Calculated properties

orthorhombic Mg2MoO5 (space group #63)
functional: DD-r2SCANH
calculated band gap: 3.7 eV

tetragonal Ti2Cu3 (space group #129), (001) biaxial strain, ε = +2.4%
functional: r2SCAN+D3(BJ)
density of states within about 0.2 eV of the Fermi level: 0.339 states/eV per atom
spin polarisation near the Fermi level: -6.26 %
largest spin moment on one atom: 0.315 μB
energy relative to the unstrained cell: 11.33 meV/atom
mean in-plane stress, positive in tension: 5.662 GPa

tetragonal ScNbMnFe (space group #131), (001) plane strained biaxially by +4.5%, remaining dimensions unchanged
functional: DFT-PBEsol
density of states within about 0.2 eV of the Fermi level: 0.950 states/eV per atom
spin polarisation near the Fermi level: -61.23 %
largest spin moment on one atom: 0.705 μB
energy relative to the unstrained cell: 66.66 meV/atom
mean in-plane stress, positive in tension: 15.23 GPa

A15 trimolybdenum silicide, -4.5% [001] uniaxial strain, lateral dimensions fixed
functional: DFT (LDA)
remark: doubtful
density of states within about 0.2 eV of the Fermi level: 0.481 states/eV per atom